First-principles data

- C2SiTa [No. 186], neutral Si-on-Ta antisite, periodic cell with 32 atoms: PBE density of states within about 0.4 eV of the Fermi level 0.325 states/eV per atom
- AuLiSn2 (10-10) [No. 164], 11.2 Å thick: LDA (remark: doubtful) density of states within about 0.2 eV of the Fermi level 0.391 states/eV per atom